With PBEsol, we obtain for CaIr2In2 in I4/mmm (+3% uniaxial strain along [001]) a near-Fermi-level density of states (DOS, window half-width ≈ 0.2 eV) of 0.465 states/eV per atom, an E(ε) − E(0) of 4.790 meV per atom and a uniaxial stress σ (positive in tension) of 2.466 GPa.
Calculations on TaWMo2Co12 in P-6m2, no. 187 (-2% biaxial strain in the (0001) plane) with EAM (force field) yield an E(ε) − E(0) of 11.53 meV per atom and an average of the two in-plane principal stresses (tension taken as positive) of -7.967 GPa.
With LAK, we obtain for YLuH2O2S2 in Pm a me* of 1.32 m_0.
With MACE-MPA-0 (machine-learned potential), we obtain for HfNbF6 in P4/mmm, no. 123 (P4/mmm order with 67% unlike pairs) a configurational energy (Fm-3m ordering taken as zero) of 10.09 meV per atom.
With r2SCAN, we obtain for Y2CoIr2Ni in C2/m an average distance from the Ni site to its 12 nearest neighbors of 2.812 Å.
With HSE06+D3(BJ), we obtain for C9H7As3 in P-1, no. 2 a calculated energy gap of 1.21 eV.
Calculations on Ba2SO in C2/m, no. 12 (P2/m order with 25% unlike pairs) with r2SCAN yield a cell volume per atom of 25.9 A^3/atom.
With PET-OMat-S (machine-learned potential), we obtain for Ca2Ni4AgBi3 in P-4m2, no. 115 a frequency of the lowest Γ-point optical mode (negative values denote imaginary frequencies) of -40.60 cm^-1.
With LDA, we obtain for CdMoF6 in R-3, no. 148 (on the lattice of ZnMoF6) a total magnetic moment per atom of 0.25 μB per atom.
Calculations on Ca5Au4Pb in P4/mmm, no. 123 with PBEsol yield an enthalpy of formation of -0.72 eV per atom.
Calculations on CsGaSe3 in Cc (+3% shear strain between [100] and [010]) with PET-OMat-S (machine-learned potential) yield an E(ε) − E(0) of 0.323 meV per atom and a shear stress τ of 0.117 GPa.
Calculations on ordered Hf0.5Zr0.5Mg2 in Immm, no. 71 with PBEsol yield a near-Fermi-level density of states (DOS, window half-width ≈ 0.2 eV) of 0.849 states/eV per atom.